First-principles data

KAu3Sn3 (space group Pmmn) by r²SCAN => mean Bader basin volume (K) 19.6 Å³, mean Bader basin volume (Au) 26.4 Å³, mean Bader basin volume (Sn) 23.8 Å³